We ran HSE on tetragonal Mn4Co5 (I4/mmm, #139) and found that its magnetization M is 2.55 μB/atom.
When orthorhombic LiCuAg3Zn4 (Imm2, #44) ((010) plane strained biaxially by +1%) is calculated with HISS, the cell volume per atom is 15.4 Å^3/atom.
When kotulskite (PdTe) is calculated with MACE-MPA-0 (machine-learned potential), the incompressibility is 88 GPa.
We ran HSE on tetragonal MgB2Te4 (I4/m, #87) and found that its heat of formation is -0.02 eV per atom.